Computed values

Q: What does vdW-DF-cx give for Ti [Im-3m] (remark: doubtful: the cell is unstable against strain in DFT)?
A: The elastic constant C11 is 104.3 GPa, the elastic constant C12 is 122.5 GPa and the elastic constant C44 is 43.47 GPa.

Q: What does PET-OMAD-S (machine-learned potential) give for Lu2ScMg9 [P-3m1]?
A: The elastic constant C11 is 72.60 GPa, the elastic constant C12 is 34.86 GPa, the elastic constant C13 is 15.75 GPa, the elastic constant C33 is 99.73 GPa and the elastic constant C44 is 10.80 GPa.

Q: What does DFT (PBEsol) give for AsAlNSb [P3m1] (remark: doubtful: the cell is unstable against strain in DFT)?
A: The elastic constant C11 is -351.1 GPa, the elastic constant C12 is 500.7 GPa, the elastic constant C13 is 49.05 GPa, the elastic constant C33 is 116.8 GPa and the elastic constant C44 is 10.12 GPa.

Q: What does DFT (PBE) give for Cd3SiO [Pm-3m]?
A: The elastic constant C11 is 97.02 GPa, the elastic constant C12 is 58.18 GPa and the elastic constant C44 is -3.65 GPa.

Task: estimate the PET-OMat-S (machine-learned potential) result for Ag2In2Bi [P3m1].
Answer: elastic constant C11 54.18 GPa, elastic constant C12 52.64 GPa, elastic constant C13 42.57 GPa, elastic constant C33 56.18 GPa and elastic constant C44 3.86 GPa

Q: What does PET-OMat-S (machine-learned potential) give for HgPbBi2 [P4/mmm]?
A: The elastic constant C11 is 48.24 GPa, the elastic constant C12 is 51.53 GPa, the elastic constant C13 is 35.22 GPa, the elastic constant C33 is 65.77 GPa and the elastic constant C44 is 5.66 GPa.

Task: estimate the PET-MAD-S 1.6 (machine-learned potential) result for ScInGe [F-43m] (at the lattice parameters of ScAuGe).
Answer: elastic constant C11 57.74 GPa, elastic constant C12 139.6 GPa and elastic constant C44 -43.26 GPa

Q: What does MACE-MPA-0 (machine-learned potential) give for Ni2InGe [Fm-3m] (remark: doubtful: the cell is unstable against strain in DFT)?
A: The elastic constant C11 is 121.6 GPa, the elastic constant C12 is 111.0 GPa and the elastic constant C44 is -92.12 GPa.